Formula  Symmetry  Method  Result
K2ZnAt4O12·2H2O  C2  r2SCAN  principal component of the electric field gradient at the zinc site -5.38 ×10²¹ V/m²; Zn-site field-gradient asymmetry parameter 0.52; magnitude of the Zn quadrupole coupling constant 15.9 MHz; highest pure quadrupole resonance frequency of zinc 4.54 MHz
CuNiTi2  P4/mmm  r2SCAN  principal component of the electric field gradient at the titanium site 0.96 ×10²¹ V/m²; Ti-site field-gradient asymmetry parameter 0.00; magnitude of the Ti quadrupole coupling constant 5.73 MHz; highest pure quadrupole resonance frequency of titanium 1.23 MHz; principal component of the electric field gradient at the nickel site 0.92 ×10²¹ V/m²; Ni-site field-gradient asymmetry parameter 0.00